First-principles data

| Crystal | Space group | Case | Method | Remark | Change in the work function from the clean surface's [eV] |
|---|---|---|---|---|---|
| ruthenium metal | P63/mmc, no. 194 | gold as a solute on the (0001) face, unreconstructed, with the B step (close-packed, with a triangular microfacet), on the vicinal (01-19) surface with terraces 10.5 Å wide on average, between A and B steps in turn, one Au per 8.1 Å of step, with Au in place of a top-layer Ru atom at the step's foot | DFT-PBEsol | converged only to about 0.04 eV | 0.01 |
| Cu | Fm-3m | solute Si on the (100) surface, unreconstructed, with the step along [011], on the vicinal (9 -1 1) surface with terraces 11.4 Å wide, one Si per 7.6 Å of step, with Si as an adatom on the terrace | DFT-PBEsol | converged only to about 0.04 eV | 0.11 |